Calculated properties

According to r2SCAN meta-GGA, the (110) surface of rock-salt SrO (Fm-3m) (5.4 Å film) has an electron affinity of 1.38 eV. Measurements on SrO (Fm-3m) find an electron affinity of 1 eV. According to DFT (PBEsol), the rock-salt LiCl(110) surface (Fm-3m) (t_film = 3.6 Å) has an electron affinity of 1.74 eV. At the PBE0@PBE level, the monoclinic Al1 In1 O3(100) surface (C2/m) (t_film = 12.6 Å) shows an electron affinity of 3.39 eV. At the r2SCAN meta-GGA level, the trigonal C1 Ge1 Si2(11-20) surface (P3m1) (t_film = 3.4 Å) shows an electron affinity of 4.45 eV. According to DFT-LDA, the (11-20) surface of InAlN2 (R3m) (5.0 Å film) has an electron affinity of 4.60 eV. According to DFT (PBEsol), the tetragonal O4 Ru1 W1(100) surface (P-42_1m) (t_film = 7.1 Å) has an electron affinity of 5.68 eV. According to HSE06@PBE, a nanosheet of As1 Cd2 P1 Se6 (remark: doubtful) has an electron affinity of 4.11 eV. According to PW91, the orthorhombic Cu2 K1 O4 Rb1(010) surface (Amm2) (t_film = 11.7 Å) has an electron affinity of 3.45 eV.